At the DFT-r2SCAN level, Zn_Ni in NiVBaAs2 (I-4m2) (1 in 5) shows a density of states within about 0.4 eV of the Fermi level of 0.364 states/eV per atom, a spin polarisation near the Fermi level of 74.41 %, a net spin moment of the cell of 7 μB and a largest spin moment on one atom of 1.783 μB.

According to TASK, Ru3WSi2 (P4/mmm) has a density of states within about 0.4 eV of the Fermi level of 0.354 states/eV per atom.

According to HISS, As_Sn in SnMnMg (P4/nmm) (1 in 8) has a density of states within about 0.4 eV of the Fermi level of 0.250 states/eV per atom, a spin polarisation near the Fermi level of -14.35 %, a net spin moment of the cell of 34.22 μB and a largest spin moment on one atom of 4.485 μB.

At the rev-vdW-DF2 level, Va_V (q = 0) in CoV3Ta2 (R-3m) (24-atom cell) shows a density of states within about 0.4 eV of the Fermi level of 1.154 states/eV per atom.

According to DFT-PBEsol, Pd2Al (Pnma) has a density of states within about 0.4 eV of the Fermi level of 0.367 states/eV per atom.

According to optB88-vdW, Ga2IrV3Zr2 (Imm2) has a density of states within about 0.4 eV of the Fermi level of 1.288 states/eV per atom and a largest spin moment on one atom of 0.000 μB.

According to DFT (LDA), In_Al in lanthanum aluminum germanide (P63/mmc) (1 in 12) has a density of states within about 0.4 eV of the Fermi level of 0.426 states/eV per atom.

At the DFT-r2SCAN level, RhPd12Ag3 (P4/mmm) (remark: doubtful) shows a density of states within about 0.4 eV of the Fermi level of 0.970 states/eV per atom and a spin polarisation near the Fermi level of -27.49 %.

At the r²SCAN-L level, Ru3Ta2 (I4/mmm) shows a density of states within about 0.4 eV of the Fermi level of 0.673 states/eV per atom.

At the DFT-HSE06 level, a neutral Ag-on-Y antisite in YScAgCu (P4mm) (32-atom cell) shows a density of states within about 0.4 eV of the Fermi level of 0.577 states/eV per atom.

According to rev-vdW-DF2, Ca substituting for Sb (3-fold site) in Sb2AsS2 (C2/m) (1 in 12) has a density of states within about 0.4 eV of the Fermi level of 0.196 states/eV per atom.

According to rVV10, Nb2AlZrC3 (Cm) has a density of states within about 0.4 eV of the Fermi level of 0.367 states/eV per atom.